Calculations on Mg3BeS4 [I-42m] with DD-r2SCANH yield an E_g^dir − E_g (DD-r2SCANH) of 0.00 eV.
With DD-r2SCANH with spin-orbit coupling, we obtain for Tl₂Mg₃Te₄ [No. 72] an E_g^dir − E_g (DD-r2SCANH) of 0.08 eV.
Calculations on AgPa₃N₄S₂ [No. 160] with DD-r2SCANH with spin-orbit coupling yield an E_g^dir − E_g (DD-r2SCANH) of 0.17 eV.
Calculations on Be₅O₅H [No. 8] with DD-r2SCANH yield an E_g^dir − E_g (DD-r2SCANH) of 0.48 eV.
With DD-r2SCANH with spin-orbit coupling, we obtain for ZnGa₂GeN₄ [No. 121] an E_g^dir − E_g (DD-r2SCANH) of 0.00 eV.
Calculations on CsInO₂ [No. 122] with DD-r2SCANH with spin-orbit coupling yield an E_g^dir − E_g (DD-r2SCANH) of 0.00 eV.
With DD-r2SCANH with spin-orbit coupling, we obtain for La₂Ti₂SiO₉ [No. 12] an E_g^dir − E_g (DD-r2SCANH) of 0.02 eV.
Calculations on LaY₃O₆ [No. 206] with DD-r2SCANH with spin-orbit coupling yield an E_g^dir − E_g (DD-r2SCANH) of 0.07 eV.